| Crystal | Symmetry | System | Functional | Result |
|---|---|---|---|---|
| Ru2CoPt4Cu | P4/mmm | - | r2SCAN-L | net moment 0.56 μB per atom |
| Cd2Hg2SeTe3 | Amm2 | - | HSE06 | computed band gap 0.41 eV |
| CClAs | I4mm | - | rVV10 | computed smallest direct gap 2.652 eV |
| LaV2O6 | C2/m | - | PBEsol | volume 15.0 Å³ per atom |
| Sr2FeIr4Ge3 | P-4m2 | +1.5% uniaxial strain along [110] | PBEsol+DMFT | largest lasting moment of a d shell in the paramagnet 2.490 μB; largest instantaneous moment of a d shell 2.727 μB |
| SiI3At | Pmn2_1 | at p = 4 GPa | rev-vdW-DF2 | computed band gap 1.08 eV |
| RbNaSc2S4 | P-6m2 | - | PBEsol | mean electron mass 0.65 electron masses |
| Nb2Co3Al3 | P4mm | ε_[110] = +2.25%, uniaxial | r²SCAN | volume 13.8 Å³ per atom |
| Zr6B3N2 | C2/m | - | r²SCAN | density of states within about 0.4 eV of the Fermi level 0.383 states/eV per atom |
| GdAgO2 | P6_3/mmc | - | HSE06 | computed band gap 3.92 eV |
| Hf5Fe4Ge | P4/mmm | - | MACE-MPA-0 (machine-learned potential) | energy of formation -0.31 eV per atom |
| AlInTeS5 | P1 | - | HSE06 | computed smallest direct gap 2.668 eV; hole mass (harmonic mean over directions) 1.071 m_e |